crystal; theory; W_sep [J m-2]; shortest nearest-neighbor distance across the interface [Å]; interface dipole (ID) [eV]
Pmc21 AlGaN2(110) [wurtzite (10-10)] on P-3m1 HfS2(0001); r²SCAN+rVV10; 0.42; 2.57; 0.20